We ran r2SCAN+rVV10 on HCl-dosed SiO2 (0001) surface (α-quartz, initially 9.7 geminal Si-OH per nm²) after adsorption of 4.2 HCl per nm² (surface area of 1.44 nm² per cell) and found that its avg. Bader partial charge prior to modification, surface Si binding 1 added Cl is 3.35 e, its final-state mean Bader charge of surface silicon bonded to 1 added Cl is 3.29 e, its average backbond length to O before the modification for surface Si bound to 1 of the added Cl (intact backbonds only) is 1.620 Å and its ⟨d(Si–O)⟩ of the intact back bonds after modification for surface Si bonded to 1 of the added Cl atoms is 1.609 Å.
We ran r2SCAN+rVV10 on the reaction Si(nBu)(OH)3 → Si(nBu)(OH)2* + OH* (Si(nBu)(OH)3 = butyltrihydroxysilane) on clean (110) surface of molybdenum (A = 1.12 nm² per cell) and found that its Bader partial charge on the reacting Si atom in the transition-state structure is 2.09 e and its Bader partial charge on the reacting O atom in the transition-state structure is -1.30 e.
When a Ga atom (with a share of the trapped electrons; neighbours O at 1.86, 1.88 and 1.90 Å; nearest metal In at 2.64 Å; 2.19 Å from the defect) at an O vacancy holding one H (charge -1; as H on metal; the missing O was bonded to 2 Ga and 1 Zn; nearest metals Ga at 2.0 Å, Ga at 2.2 Å, In at 2.6 Å, Zn at 2.6 Å and Ga at 3.3 Å) in amorphous InGaZnO4 of low density (5.24 g/cm³) is calculated with r2SCAN ΔSCF (remark: not checked against measurements; a learned potential made the glass; it may ionize in a larger cell; metals trap two of the electrons, and in HSE06 such forms are almost never as stable as charge +1; without the cell's charged background, about 0.2 eV higher per unit of positive charge), the Ga 2p chemical shift in binding energy, referenced to the average of all Ga sites in the defect-free film is -0.47 eV.
When an O atom (bonded to 3 Ga; to 2 Ga without the defect; 2.45 Å from the defect) at an O vacancy holding one H (charge +1; as H on metal; the missing O was bonded to 3 Ga; nearest metals Ga at 1.8 Å, Ga at 2.2 Å, Ga at 2.4 Å, Ga at 3.3 Å and Ga at 3.5 Å) in amorphous Ga-Zn oxide (Ga:Zn = 5:1) is calculated with LAK on r2SCAN geometries (remark: such values missed their lab check; a learned potential made the glass), the C_Q(¹⁷O) is 4.61 MHz.